- tetragonal YInAl₂N₄ (I4̄, no. 82): B3PW91 volume per atom 13 Å³/atom
- cubic ordered W₀.₃₇₅Mo₀.₆₂₅ (Im3̄m, no. 229): DFT (r2SCAN) volume per atom 16 Å³/atom